[rev-vdW-DF2] NbCl* + * → Nb* + Cl* on Si-terminated NbSi2(10-12), with * a surface site: Nb-Cl distance in the transition state (breaking bond) = 3.40 Å, magnitude of the transition state's imaginary frequency (rigid slab) = 132 cm-1, net Bader charge on the adsorbate in the transition state = 0.09 e, zero-point correction to the forward barrier = -0.01 eV